Calculations on W₃VS₈ (space group P6̄m2) (-2.25% biaxial strain in the (0001) plane) with LDA yield a DOS within ~0.4 eV of E_F of 0.211 states/eV per atom and a maximum local spin moment of 0.003 μB.